Simulation summary

At the DFT-r2SCAN level, CaGeO$_3$ (C2/c) shows an electron mass (at 4° from the normal to the ab plane) of 0.44 m_e, an electron mass (at 4° from a) of 0.47 m_e and an electron mass (along b) of 0.48 m_e.
At the DFT-r2SCAN level, Na$_3$Cu(CO$_3$)(PO$_4$) (P2$_1$/m) shows an electron mass (along b) of 9.4 m_e and an electron mass (along c) of 16 m_e.
At the DFT-r2SCAN level, PuHfO$_3$ (Pnma) shows an electron mass (along a) of 1.3 m_e, an electron mass (along b) of 1.8 m_e and an electron mass (along c) of 2.9 m_e.
At the r²SCAN+rVV10 level, Br6CsGeY (P312) shows an electron mass (in the ab plane) of 2.0 m_e and an electron mass (along c) of 3.1 m_e.
At the r²SCAN+U+rVV10 level, Ag$_2$MnSnCl$_6$ (R$\bar{3}$) shows an electron mass (in the ab plane) of 0.59 m_e and an electron mass (along c) of 2.1 m_e.
At the DFT-r2SCAN level, Sr$_6$Y$_2$Ga$_4$O$_{15}$ (C2) shows an electron mass (at 4° from the normal to the ab plane) of 0.42 m_e, an electron mass (along b) of 0.43 m_e and an electron mass (at 4° from a) of 0.45 m_e.
At the r²SCAN+rVV10 level, (C8H12N2)(C2H2O4) (P-1) shows an electron mass (along b) of 2.7 m_e and an electron mass (at 3° from a) of 3.9 m_e.
According to r²SCAN+U+rVV10, CrBrCl (Cm) has an electron mass (along b) of 0.89 m_e and an electron mass (at 21° from [101]) of 1.9 m_e.
According to r²SCAN+rVV10, 2H-WSe2 (P63/mmc) has an electron mass (in the ab plane) of 0.54 m_e and an electron mass (along c) of 0.48 m_e.
According to r²SCAN+U, Cr2VMoO6 (R3) has an electron mass (in the ab plane) of 12 m_e and an electron mass (along c) of 5.5 m_e.
At the DFT-r2SCAN level, CmClF2 (Cmcm) shows an electron mass (along b) of 7.2 m_e, an electron mass (along c) of 37 m_e and an electron mass (along a) of 47 m_e.
According to DFT-r2SCAN, SrHfF$_6$ (P2$_1$/c) has an electron mass (at 14° from the normal to the bc plane) of 1.2 m_e, an electron mass (along b) of 1.3 m_e and an electron mass (at 14° from c) of 1.4 m_e.